DFT results

[r2SCAN+D3(BJ)] ZnAl2S4 (I-4, no. 82), point defect Ge_Al (site 1 of 2), doped with 10% germanium: total magnetization of the cell = 1 Bohr magnetons, maximum atom-resolved spin moment = 0.192 Bohr magnetons
[PW91] Pt, (111) slab, thickness t = 9.2 Å (remark: doubtful: it includes the strain energy of another functional's geometry): surface formation energy = 1.42 J/m^2 [observed: Pt (Fm-3m): mean surface energy 2.28 J/m² (polycrystal)]
[DFT (PBEsol)] Ga3P2As (P3m1, no. 156): a = 3.896 Å, cell parameter along the c axis = 9.543 Å, density = 4.581 g cm⁻³, mean nearest-neighbour (NN) spacing = 2.367 Å, min. internuclear distance = 2.351 Å
[DFT (PBE)] Mg3CdO4 (C2/m, no. 12), (010) slab, thickness t = 6.2 Å: IP = 4.71 eV
[DFT (PBEsol)] Fe4SbAs3S4 (P1, no. 1): V/N = 14.4 A^3/atom
[DFT (r2SCAN)] Bi2Sb2SeTe5, neutral point defect V_Bi (next to 2 Se and 4 Te) in a sheet, 20-atom supercell: computed E_gap (HOMO-LUMO) = 0.000 eV
[r2SCAN+rVV10] WMoSe2Te2 (P-6m2, no. 187), neutral point defect V_Se, -0.75% biaxial strain in the (0001) plane of the ordered structure, 24-atom supercell, referenced to the pure elements (remark: doubtful: it includes the strain energy of another functional's geometry): ΔE_f = 3.43 eV
[TPSS] BiSbSeTe2 (Cm), neutral Sb vacancy (site 1 of 2), 30-atom cell, from the pure elements (remark: doubtful: it includes the strain energy of another functional's geometry): ΔE_f = 1.72 eV
[DFT (r2SCAN)] TaNb3N4 (P-6m2, no. 187): a = 2.965 Å, cell parameter along the c axis = 11.19 Å
[DFT-LDA] MgCdZn2O4 (P3m1, no. 156), neutral point defect V_O (site 7 of 8), 48-atom supercell: computed maximum bandgap in the neighbourhood of the Fermi energy = 0.296 eV, computed E_gap (HOMO-LUMO) = 0.074 eV
[DFT (r2SCAN)] BaSnS2 (P2_1/c, no. 14), (010) slab, thickness t = 18.7 Å: computed min. direct gap = 2.284 eV [observed: bulk BaSnS2 (monoclinic, P21/c): band gap 2.4 eV]
[DFT (r2SCAN)] Sc2AlIn3N6 (Cm, no. 8): Hill shear modulus = 57.24 GPa, Young's modulus (Voigt–Reuss–Hill average) = 152.6 GPa, maximum zone-centre phonon frequency ω_max of the modelled cell = 642.9 1/cm, excess enthalpy over a mechanical mixture of R3m ScInN2 and R3m AlInN2 = -0.250 meV atom⁻¹, Poisson's ratio (Voigt–Reuss–Hill average) = 0.333, longitudinal sound velocity v_l (polycrystalline) = 6.569 km/s
[DFT (r2SCAN)] Th2SiGeO8 (I-4m2, no. 119): isotropic aggregate V_S = 2.892 km/s, θ_D^el = 402.2 K
[PBE+D3(BJ)] WMoS2Te2 (P3m1, no. 156), point defect Cl_S (next to 3 Mo), sublattice concentration 1/8 (remark: doubtful): total magnetization of the cell = 0.250 Bohr magnetons, maximum atom-resolved spin moment = 0.073 Bohr magnetons
[DFT (PBE)] Sn5Ge11 (Pmm2, no. 25), neutral point defect V_Ge (site 4 of 7), in the tin-rich limit, using a cell of 32 atoms (remark: doubtful: it includes the strain energy of another functional's geometry): ΔE_f = 0.96 eV
[DFT (r2SCAN)] HfTiSe4 (P21/m), (010) surface, 7.7 Å film: mean nearest-neighbour (NN) spacing = 2.455 Å, separation of the film's two opposite outermost atomic planes = 7.482 Å, min. internuclear distance = 2.335 Å
[DFT (PBE)] GeSc2Se2Te2 (Imm2, no. 44): computed min. direct gap = 0.384 eV
[DFT (PBE)] Sn3Ge2SiN8 (Pm, no. 6), neutral point defect Sn_Ge (site 2 of 2), 28-atom supercell, elemental reference states: ΔE_f = 1.19 eV
[SevenNet-l3i5 (machine-learned potential)] Ti3CuAl2 (P2/m), (001) surface, 20.4 Å film: surface formation energy = 1.40 J/m^2
[DFT (PBEsol)] LaBi2 (Cmce, no. 64), (110) slab, thickness t = 6.9 Å: surface formation energy = 0.69 J/m^2
[r2SCAN+D3(BJ)] InGaSe2 (P3m1, no. 156), two-dimensional crystal, thickness of 3 layers: cleaving energy = 0.26 J/m^2
[HSE06@PBE] Na2PtC2 (P-3m1, no. 164), (11-20) slab, thickness t = 4.5 Å: IP = 3.52 eV
[DFT (PBEsol)] In2AlSb3 (P3m1, no. 156), neutral point defect V_Al, 24-atom supercell: mean outward displacement of first-shell atoms from the defect site = -0.387 Å, displacement d_max of the most displaced host atom = 1.085 Å
[DFT (PBE)] hcp Ru (P63/mmc), (0001) surface, 6.4 Å film: mean nearest-neighbour (NN) spacing = 2.597 Å, separation of the film's two opposite outermost atomic planes = 4.138 Å, min. internuclear distance = 2.597 Å